DFT results

Calculations on a Zn atom (bonded to 4 O; 3.77 Å from the defect) at interstitial H (charge +1; as a hydroxyl; nearest metals In at 2.6 Å, In at 2.7 Å, Zn at 3.0 Å, Zn at 3.6 Å and Zn at 3.8 Å) in low-density amorphous structure of InGaZnO$_4$ at 4.75 grams per cubic centimetre with r²SCAN (remark: not checked against measurements; a learned potential made the glass; without the cell's charged background, about 0.2 eV higher per unit of positive charge; with the core hole its sign may differ) yield a ΔE$_B$(Zn 1s, initial state) with respect to the pristine-film Zn average of -0.26 eV and an initial-state Zn 1s core-level binding energy shift relative to the same atom in the defect-free structure of 0.08 eV.